Simulation summary

| Formula | Space group | Case | Method | Remark | Result |
|---|---|---|---|---|---|
| SnSi5C6 | Pm | - | GFN1-xTB (tight binding) | - | hole mass (harmonic mean over directions) 0.894 m_e |
| tetragonal ZrO2 | - | shear strain of +3.38% between the [110] and [001] directions | GGA-PBEsol | doubtful | hole mass (harmonic mean over directions) 1.568 m_e |
| In2Ga2SSe3 | P3m1 | - | PBE+D3(BJ) | - | hole mass (harmonic mean over directions) 0.359 m_e; shear modulus (Hill average) 16.04 GPa; Young's modulus (Hill average) 40.62 GPa; elastic constant C11 76.20 GPa; elastic constant C12 22.81 GPa |
| Mg2GeO2S2 | Cm | +1.2% biaxial strain in the (001) plane | GGA-PBEsol | - | hole mass (harmonic mean over directions) 0.634 m_e; energy relative to the unstrained cell 1.762 meV/atom; mean in-plane stress, positive in tension 1.686 GPa |
| tetragonal LiOH | P4/nmm | - | r2SCAN meta-GGA | - | hole mass (harmonic mean over directions) 1.828 m_e |
| monoclinic ordered LaTa0.5Nb0.5O4 | P2 | same cell size and shape as Lu2TaNbO8 | vdW-DF2 | doubtful | hole mass (harmonic mean over directions) 1.226 m_e |
| tetragonal PbZrBa2O6 | P4/mmm | - | vdW-DF-C09 | doubtful | hole mass (harmonic mean over directions) 1.206 m_e |
| AlPb2TaO6 | Pmm2 | on the lattice of ScPb2TaO6 | GGA-PBE | doubtful | hole mass (harmonic mean over directions) 0.756 m_e |
| tetragonal Hf2ScNaO6 | I-42m | P = 16 GPa | optB86b-vdW | - | hole mass (harmonic mean over directions) 1.201 m_e |
| monoclinic Cu7InO4 | C2/m | -1% uniaxial deformation along [001] | GGA-PBE | - | hole mass (harmonic mean over directions) 1.429 m_e; energy relative to the unstrained cell 0.106 meV/atom; uniaxial stress, positive in tension -0.207 GPa |
| rhombohedral WSn2SiO8 | R3m | P = 2 GPa | GGA-PBEsol | - | hole mass (harmonic mean over directions) 2.891 m_e |
| tetragonal ordered AlP0.4As0.4Sb0.2 | I-4m2 | - | mBJ | - | hole mass (harmonic mean over directions) 0.438 m_e |
| cubic perovskite ZrCaO3 | - | same cell size and shape as SrZrO3 | DFT-LDA | doubtful | hole mass (harmonic mean over directions) 1.248 m_e |
| rhombohedral ordered Sn0.5Ge2.5N4 | R-3m | (11-20) biaxial strain, ε = -1.6% | PBE+D3(BJ) | doubtful | hole mass (harmonic mean over directions) 1.000 m_e |
| tetragonal ordered Sn0.1Si0.4Ge0.5 | I-4m2 | +2% uniaxial deformation along [001] | GGA-PBEsol | doubtful: the gap is so narrow that the bands may be inverted | hole mass (harmonic mean over directions) 0.103 m_e |
| tetragonal AlYN2 | P4/mmm | - | GGA-PBEsol | - | hole mass (harmonic mean over directions) 0.222 m_e; shear modulus (Hill average) 139.5 GPa; Young's modulus (Hill average) 335.0 GPa; elastic constant C11 376.4 GPa; elastic constant C12 76.67 GPa |
| BaSrZr2O6 | Pmm2 | +2.4% uniaxial strain along [001] | LAK | doubtful | hole mass (harmonic mean over directions) 1.801 m_e |
| GeSi13 | R3 | - | r2SCAN meta-GGA | - | hole mass (harmonic mean over directions) 0.213 m_e; shear modulus (Hill average) 67.93 GPa; Young's modulus (Hill average) 164.7 GPa; elastic constant C11 193.5 GPa; elastic constant C12 50.94 GPa |
| cubic AlLaO3 | - | (001) biaxial strain, ε = +0.8% | PW91 | doubtful | hole mass (harmonic mean over directions) 0.909 m_e |
| pre-perovskite TiPbO3 | - | (001) biaxial strain, ε = +1% | GGA-PBEsol | - | hole mass (harmonic mean over directions) 1.136 m_e; energy relative to the unstrained cell 0.483 meV/atom; mean in-plane stress, positive in tension 0.839 GPa |
| orthorhombic WBi2O6 | Cmce | - | GGA-PBE | doubtful | hole mass (harmonic mean over directions) 1.879 m_e |
| Hf3Si3N8 | P-6 | - | vdW-DF2 | - | hole mass (harmonic mean over directions) 3.617 m_e |
| orthorhombic ordered GaP0.75As0.25 | Amm2 | - | r2SCAN meta-GGA | - | hole mass (harmonic mean over directions) 0.200 m_e |
| Al4PAs3 | Cm | on the lattice of Ga4PAs3 | PW91 | - | hole mass (harmonic mean over directions) 0.254 m_e |